DFT (LDA) run on Ge₂BiSbTe₅ (space group P1), 56% unlike-species pairs, P1 ordering (remark: doubtful: it includes the strain energy of another functional's geometry) finished: energy relative to the Cm order = -1.917 meV/atom